First-principles data

When barium at the strontium position (BaSr) in Ge4MgPd3Sr2 (C222) (1 in 6) is calculated with HSE06, the density of states N(E) averaged over approximately EF ± 0.4 eV is 0.396 states/eV per atom.
We ran HSE06 on AuInNiSn (P3m1) and found that its density of states N(E) averaged over approximately EF ± 0.4 eV is 0.360 states/eV per atom.
When gold at the silicon position (AuSi) in 1T-SiTe2 (P-3m1) (5.56% Au) is calculated with rVV10, the density of states N(E) averaged over approximately EF ± 0.4 eV is 0.498 states/eV per atom.
We ran HSE06 on iridium at the cobalt position (IrCo) (12-fold site) in Al5Co2 (P63/mmc) (1 in 8) and found that its density of states N(E) averaged over approximately EF ± 0.4 eV is 0.145 states/eV per atom.